Calculated properties

| Compound | Case | Theory | Remark | Reaction energy (each species adsorbed separately) [eV] |
|---|---|---|---|---|
| reaction of adsorbed hfac with adsorbed HCOOH to give adsorbed Hhfac and adsorbed HCOO on Rh(100) | Hhfac: hexafluoroacetylacetone (enol), hfac: hexafluoroacetylacetonate | rev-vdW-DF2 | not checked against measurements | -0.69 |